Computed values

| Formula | Symmetry | Case | Method | Remark | Isotropic ²⁹Si hyperfine parameter A_iso [MHz] | b(²⁹Si) (A∥ = a + 2b) [MHz] |
|---|---|---|---|---|---|---|
| alpha-quartz silica | P3₂21, #154 | complex formed by germanium on the silicon site and interstitial oxygen, charge +2, spin 1, about C1 symmetry, nucleus: Si with 4 O at 1.55 to 1.93 Å, 2.77 Å from the atom with the most spin | PBEsol on HSE06 geometries | the isotropic part lacks core polarization | -12.1 | -2.63 |